r²SCAN gives a neutral Pd vacancy (V_Pd) in Y6Pd2Ag [Immm] (4i site at (0, 0, 0.37), Pd-rich conditions) a formation energy of 2.19 eV.